First-principles data

compound  space group  method  result
ScHg₂Se₃F  P-6m2  GGA-PBEsol  theoretical density 8.425 g cm⁻³; mean NN distance 2.647 angstrom; lattice parameter a 3.867 angstrom; cell length c 10.68 angstrom; average of the 6 shortest interatomic distances from the Hg site 2.823 angstrom
NbCu  R-3m  GGA-PBEsol  theoretical density 8.762 g cm⁻³; mean NN distance 2.720 angstrom; lattice parameter a 2.720 angstrom; cell length c 13.88 angstrom; average of the 12 shortest interatomic distances from the Nb site 2.758 angstrom